Q: What does r2SCAN+rVV10 give for KRuHCl6 (P-1, no. 2)?
A: The calculated minimum direct energy gap is 0.48 eV.